pyrope (Al2Mg3Si3O12), neutral O vacancy, supercell of 80 atoms; optB86b-vdW; computed max. energy gap near E_F: 3.567 eV; computed energy gap between occupied and unoccupied states: 3.567 eV [observed: undoped Al2Mg3Si3O12 (pyrope, Ia-3d): band gap = 8.7 eV (300 K, normal-incidence specular reflectance)]
InHgAsSe in R3m, #160, Ti substituting for In, 1/7 substitution; DFT-HSE06 (remark: doubtful); computed max. energy gap near E_F: 0.312 eV
FeMnTi2 in Fm-3m, #225, neutral Ti vacancy, relative to the pure elements, supercell of 32 atoms; MACE-MPA-0 (machine-learned potential); E_form: 3.98 eV
(001) MnWTa2 surface in Pmma, #51, slab thickness = 8.8 Å; HISS+SOC (remark: doubtful: it includes the strain energy of another functional's geometry); specific surface energy: 3.45 J/m²